Y6MnSi2S14 (P3) by r2SCAN → average on-site force constant of Y 115 N/m, average on-site force constant of Mn 84 N/m, average on-site force constant of Si 313 N/m, average on-site force constant of S 135 N/m
MoS$_{2}$ (molybdenum(IV) sulfide) (No. 187) by r2SCAN and r2SCAN+rVV10 → ω$_{LO}$,max 473 1/cm
CaAu$_{2}$O$_{4}$ (No. 88) by r2SCAN → frequency of the strongest IR mode 608 1/cm, infrared intensity I$_{IR}$ of the strongest IR-active phonon 1076 km/mol, summed IR intensity ΣI_IR 3113 km/mol, ω$_{LO}$,max 675 1/cm
pyrochlore calcium pyroniobate, Nb 3d5/2 photoelectron line by HSE06 → E$_{B}$ referred to the valence-band maximum (VBM) 204.50 eV
TiV$_{3}$O$_{8}$ (No. 1) by r2SCAN+U and HSE06 → largest longitudinal component of the piezoelectric stress tensor in any direction 0.53 C/m2, largest longitudinal piezoelectric charge coefficient 3.3 pC/N, maximum shear piezoelectric coefficient d 4.6 pC/N, abs(d$_{h}$) 1.2 pC/N, maximum g$_{33}$ over all directions 17.3 mV m/N, highest electromechanical coupling constant K² (thickness mode) 0.5 %
Y$_{2}$GeO$_{4}$(CO$_{3}$) (No. 2), conduction electrons by HSE06+SOC → peak thermoelectric power factor per relaxation time at 300 K 3.1 ×10¹⁰ W/(m K² s), peak thermoelectric power factor per relaxation time at 600 K 8.5 ×10¹⁰ W/(m K² s), peak thermoelectric power factor per relaxation time at 900 K 14 ×10¹⁰ W/(m K² s)
ScV2O6 (Cm) by r2SCAN+U → nearest-neighbour bond length d(V–O) 1.66 Å, nearest-neighbour bond length d(Sc–O) 2.03 Å
monoclinic potassium hexachlorotellurate(IV), conduction electrons by HSE06+SOC → absolute Seebeck coefficient S(T = 900 K) at doping level N = 1e+18 cm⁻³ -715 μV K⁻¹, absolute Seebeck coefficient S(T = 900 K) at doping level N = 1e+19 cm⁻³ -517 μV K⁻¹, absolute Seebeck coefficient S(T = 900 K) at doping level N = 1e+20 cm⁻³ -319 μV K⁻¹, absolute Seebeck coefficient S(T = 900 K) at doping level N = 1e+21 cm⁻³ -124 μV K⁻¹
Mg$_{2}$OSe (No. 59), conduction electrons by HSE06+SOC → (S²σ/τ)_max at T = 300 K subject to abs(S) ≥ 100 μV/K 2.1 ×10¹⁰ W/(m K² s), (S²σ/τ)_max at T = 600 K subject to abs(S) ≥ 100 μV/K 17 ×10¹⁰ W/(m K² s), (S²σ/τ)_max at T = 900 K subject to abs(S) ≥ 100 μV/K 46 ×10¹⁰ W/(m K² s)
weberite-type La$_{3}$TaO$_{7}$ (No. 63), La 3d5/2 photoelectron line by HSE06 → E$_{B}$ referred to the valence-band maximum (VBM) 826.83 eV
Cu$_{2}$MgSiTeSe$_{3}$ (No. 8) by r2SCAN+SOC (remark: The undoped crystal's own electrons and holes change the coefficient by 10 μV/K or more up to 10¹⁸ per cm³ at 900 K, and the second set's often at heavier doping and lower temperature too. Those values hang on the gap, and on giving electrons and holes the same relaxation time. r2SCAN usually makes a gap too narrow. HSE06 gives these bands a gap of 1.70 eV) → intrinsic carrier density at 600 K 6.8e+14 cm⁻³, intrinsic carrier density at 900 K 5.8e+16 cm⁻³
BaCoOS (Cmcm) by r2SCAN → root-mean-square displacement of oxygen atoms along a at 298 K 0.124 Å, RMS atomic displacement (O, b axis, 298 K) 0.110 Å, rms displacement of O along c at 298 K 0.100 Å, root-mean-square displacement of sulfur atoms along a at 298 K 0.081 Å, RMS atomic displacement (S, b axis, 298 K) 0.094 Å, rms displacement of S along c at 298 K 0.098 Å